First-principles data

formula; symmetry; system; theory; remark; result; measured
rhombohedral Mg6S7Zn; R-3m; -; PBE; -; electron effective mass 0.41 m_e; -
Hf2ZrTiO8; Pmm2; at 4.5 GPa; r2SCAN; -; theoretical band gap 3.12 eV; -
tetragonal HfO8Si2Ti; I-4m2; -1.2% equibiaxial strain in (001); PBEsol; -; theoretical Eg^dir 2.751 eV; -
Ti4C3N; Pm-3m; -; PET-MAD-S 1.6 (machine-learned potential); -; bulk modulus K 255 GPa; -
rhombohedral nickel trialuminide (NiAl3); R-3m; -0.75% equibiaxial strain in (0001); rSCAN; -; "D(E) averaged from about 0.2 eV below to about 0.2 eV above EF 0.280 states/eV per atom; average Fermi velocity 7.614 10⁵ m/s"; -
tetragonal ordered W0.5Mo0.5O3; P4mm; -1.5% equibiaxial strain in (001); PET-MAD-S 1.6 (machine-learned potential); -; "energy difference ΔE with respect to the unstrained lattice 7.033 meV per atom; direction-averaged in-plane stress σip (positive for tension) -5.256 GPa"; -
tetragonal ordered Sn0.1Si0.9; I-4m2; -; LAK; -; formation energy per atom 0.08 eV per atom; -
monoclinic CdHgMg2Te4; Cm; +1.5% equibiaxial strain in (001); RPBE; -; "hole conductivity effective mass (directional harmonic mean) 0.255 m_e; energy difference ΔE with respect to the unstrained lattice 2.068 meV per atom; direction-averaged in-plane stress σip (positive for tension) 0.597 GPa"; -
tetragonal barium manganese arsenide (BaMn2As2); I4/mmm; -; LAK; -; net spin moment 0.00 Bohr magnetons per atom; -
B1 tantalum carbide; -; -; LDA; -; bulk modulus K 360 GPa; bulk modulus = 330 GPa
B2 GdRh; -; at 4 gigapascals; PBE; -; "electron spin polarization in an energy window around EF -5.42 %; max. atomic spin moment ms 6.805 μB"; -
moncheite (platinum ditelluride); -; -; LDA; doubtful: it includes the strain energy of another functional's geometry; formation energy per atom -0.37 eV per atom; formation enthalpy = -14 kcal/mol (298 K)
tetragonal Ba2CaO12SrTi4; I4/mmm; -; PBE0; -; theoretical Eg^dir 4.147 eV; -
Pb2HgSe3; P-3m1; at 1.5 GPa; mBJ; -; theoretical Eg^dir 0.992 eV; -
orthorhombic ordered Hf0.5Zr0.5O2; Cmmm; under uniaxial strain of -0.8% in the [001] direction; PBEsol; -; "frequency of the lowest Γ-point optical mode (negative values denote imaginary frequencies) 111.2 cm^-1; average high-frequency dielectric constant 4.923; polarization-averaged long-wavelength refractive index 2.219"; -
monoclinic AuO4Ta; P2/c; -; SevenNet-0 (machine-learned potential); -; formation energy per atom -1.56 eV per atom; -
TiNbCN; Cm; -0.75% biaxial strain in the (001) plane; PBEsol; -; average volume per atom 10.1 A^3/atom; -
orthorhombic O4RuW; Cmmm; -; LDA; doubtful: it includes the strain energy of another functional's geometry; formation energy per atom -1.92 eV per atom; -
rhombohedral Cd3Hg3MgTe7; R3m; -; PET-OMat-S (machine-learned potential); -; average volume per atom 36.4 A^3/atom; -
Nb3AsP2; Cm; Cm order with 25% unlike pairs; PBE; -; "D(E) averaged from about 0.4 eV below to about 0.4 eV above EF 0.305 states/eV per atom; total energy with respect to the Cm configuration with 42% unlike-atom pairs -4.895 meV per atom"; -
cubic zirconium (Zr); Fm-3m; -; PBE; -; "D(E) averaged from about 0.2 eV below to about 0.2 eV above EF 1.505 states/eV per atom; average Fermi velocity 4.811 10⁵ m/s"; -
Sn2Mo2SSe7; P3m1; -; PBEsol; -; D(E) averaged from about 0.4 eV below to about 0.4 eV above EF 0.455 states/eV per atom; -
trigonal CuO3Zn2; P3m1; -; vdW-DF-C09; without LO-TO splitting; highest Γ-point phonon frequency 516 cm^-1; -
WGeSi; Cm; -; PET-OMat-S (machine-learned potential); -; "Hill shear modulus 137.5 GPa; modulus of elasticity (Hill average) 331.7 GPa; νH 0.206; longitudinal wave velocity of the polycrystalline aggregate 5.853 km/s; transverse acoustic velocity vT in polycrystalline form 3.562 km/s; Debye temperature ΘD from the average sound velocity 480.1 K"; -